First-principles data

formula, space group, system, functional, remark, result
In5AlP3Sb3, Amm2, on the lattice of In5AlAs3Sb3, DFT (PBEsol), "doubtful: a control may not isolate what it is meant to, or may not be quite as described", DOS near EF (about ±0.4 eV) 0.390 states/eV per atom
ordered VPtSe2.5Te1.5, P3m1, -, DFT-LDA, -, DOS near EF (about ±0.4 eV) 0.617 states/eV per atom; spin polarization around the Fermi energy 65.28 %; largest atomic spin magnetic moment 1.589 Bohr magnetons
copper nickel oxide (CuNiO2), Pmmm, +1% uniaxial strain along [010], HISS, -, DOS near EF (about ±0.4 eV) 0.204 states/eV per atom
lanthanum lead oxide (La5Pb2O12), C2/m, -, r2SCAN+rVV10, -, DOS near EF (about ±0.4 eV) 0.941 states/eV per atom
WF5, C2/m, -, r2SCAN+D3(BJ), -, DOS near EF (about ±0.4 eV) 0.738 states/eV per atom
tungsten gallium carbide (W3GaC2), P63/mmc, -, DFT-LDA, -, DOS near EF (about ±0.4 eV) 0.602 states/eV per atom
Au-Cu-Sn compound AuCu5Sn6, C2/m, +2.25% shear strain between [001] and [010], optB88-vdW, -, DOS near EF (about ±0.4 eV) 0.355 states/eV per atom
Sc-Ta-Pd compound ScTaPd6, Amm2, -, DFT (PBEsol), -, DOS near EF (about ±0.4 eV) 0.513 states/eV per atom; energy relative to the P4/mmm ordering -0.900 meV atom⁻¹